DFT results

Task: estimate the r²SCAN result for AlSbAs2 [Cm].
Answer: E_form -0.11 eV/atom

Q: What does HSE06 give for CdCl6PTl [P312]?
A: The calculated minimum direct band gap is 3.576 eV.